PBEsol gives CuMn2IO6 (R3) a largest atomic spin magnetic moment of 3.719 Bohr magnetons.

r²SCAN+D3(BJ) predicts that ordered TaMoS3.5Te0.5 (P3m1) has a ρ of 6.420 g/cm³, an average nearest-neighbor distance of 2.463 Å, a unit-cell parameter a of 3.291 Å, a c-axis lattice parameter of 24.98 Å and an average Mo-site bond length (6 nearest neighbors) of 2.492 Å.

PET-MAD-S 1.6 (machine-learned potential) gives Mg4Pd3Cu (Cmcm) a Voigt–Reuss–Hill shear modulus of 28.47 GPa, a Hill-averaged Young's modulus of 76.91 GPa, a highest zone-center phonon frequency of the computed cell of 314.1 cm^-1, an energy difference ΔE with respect to the I4/mmm ordered configuration of -0.276 meV/atom, a ν (Hill average) of 0.351 and a longitudinal sound speed in the polycrystalline material of 4.400 km/s.

r²SCAN+D3(BJ) gives Sn2VS4Te2 (Cm) a formation energy from the elements of -0.51 eV atom⁻¹.

AM05 gives MgSc2Fe (P4/mmm) a mean atomic volume of 18.9 Å^3/atom.

r2SCAN gives monoclinic Cu2GeS3 (Cc) a 50th-percentile optical transition energy of 3.433 eV and an energy difference ΔE with respect to the Imm2 ordered configuration of -2.436 meV/atom.

BEEF-vdW gives CuPdSn2S6 (Cm) an average DOS within approximately ±0.2 eV of the Fermi level of 0.228 states/eV per atom, a spin polarisation of the electronic states near the Fermi level of -42.77 % and a largest atomic spin magnetic moment of 0.247 Bohr magnetons.

r2SCAN predicts that Sb3GaS4Te2 (Cm) has an average Sb-site bond length (4 nearest neighbors) of 2.860 Å.

r²SCAN+D3(BJ) predicts that ZrPtS4 (P2/m) (+1% (100) biaxial strain) has a first-shell Zr bond distance (max.) of 2.564 Å and a strain perpendicular to the (100) plane of -0.846 %.

PBEsol gives La2PdCu (P4/mmm) a bulk modulus B0 of 66 GPa.

r²SCAN+D3(BJ) gives HfZrTaSe6 (R3) a R(589 nm) of 41.63 %, a real part of the complex refractive index at 589 nm of 2.786, an extinction coefficient k at 589 nm of 2.181, a real part of the complex refractive index at 193 nm of 2.054 and an extinction coefficient k at 193 nm of 2.178.

r2SCAN gives MgBiF6 (R-3m) (pressure: 8 GPa) a calculated band gap of 0.00 eV.

PBEsol gives FeCo3 (P4/mmm) a formation energy from the elements of 0.04 eV atom⁻¹.

SOGGA gives ordered SnS1.25Se0.5Te0.25 (P3m1) (ε_[11-20] = -2.25%, uniaxial) an average DOS within approximately ±0.4 eV of the Fermi level of 0.163 states/eV per atom.

LDA gives PS3F (Pc) (remark: doubtful: it includes the strain energy of another functional's geometry) a formation energy from the elements of -0.75 eV atom⁻¹.

PBEsol gives MgTi3Ru4 (R-3m) (at the lattice parameters of MgTi3Fe4) an average DOS within approximately ±0.2 eV of the Fermi level of 0.520 states/eV per atom, a Voigt–Reuss–Hill shear modulus of 131.9 GPa, a Hill-averaged Young's modulus of 350.6 GPa, a c11 of 517.1 GPa, a c12 of 247.5 GPa and a c13 of 260.8 GPa.